formula, case, functional, remark, result
"hydroxylated α-cristobalite SiO2(101) (single silanols, 4.9 OH/nm²)", "reaction La-O-H* + GaMe3 → La-O-GaMe2* + CH4 (next cycle's ligand exchange; following O-H* + LaCp3 → O-La(C5H5)2* + CpH and then O-La(C5H5)2* + H2O → O-La(C5H5)(OH)* + CpH and then O-La(C5H5)(OH)* + H2O → O-La(OH)2* + CpH; the grafted La is bonded to two O and two OH of the surface), 1.63 nm² cell", transition-state theory on rev-vdW-DF2//r2SCAN+rVV10, r2SCAN+rVV10 missed its lab check on barriers; the starting surface has a lower form, "log10(r/s⁻¹) per free site from the gas at 1 Torr and 200 °C -1.0; log10(r/s⁻¹) per free site from the gas at 1 Torr and 300 °C -0.7; log10(r/s⁻¹) per free site from the gas at 1 Torr and 400 °C -0.6; log10 k for the surface reaction of the adsorbed reactant (k in s⁻¹, 100 °C) -3.0; log10 k for the surface reaction of the adsorbed reactant (k in s⁻¹, 200 °C) 0.3; log10 k for the surface reaction of the adsorbed reactant (k in s⁻¹, 300 °C) 2.5"
monoclinic hafnium oxide, "tin–lutetium complex (SnHf–LuHf), in its lowest form at each charge", HSE, the supercell may bias an open shell's anisotropy; not checked against measurements, "ε(0/-1) − E_VBM at ΔV/V = -1.5% (hydrostatic) 0.566 eV; ε(0/-1) − E_VBM at ΔV/V = +1.5% (hydrostatic) 0.613 eV; (0/-1) charge transition level above the VBM at -2% biaxial strain in the (001) plane 0.674 eV; (0/-1) charge transition level above the VBM at +2% biaxial strain in the (001) plane 0.575 eV; Fermi level above E_V at which the stable charge state changes between 0 and -1, at -1% strain under uniaxial stress along [100] 0.639 eV; Fermi level above E_V at which the stable charge state changes between 0 and -1, at +1% strain under uniaxial stress along [100] 0.525 eV"